Simulation summary

oxygen vacancy near the a-SiO2/a-InGaZnO4 interface, 6.4 angstroms inside the InGaZnO4 (amorphous) from interface 1 / DFT-HSE06 (remark: one site in one model; one charge is only metastable; the glass itself may hold the carrier; the defect moves or rebonds away from this site; a lower structure may be missing; this method missed its lab check) / (+2/0) charge transition level above the VBM of amorphous InGaZnO4 3.17 eV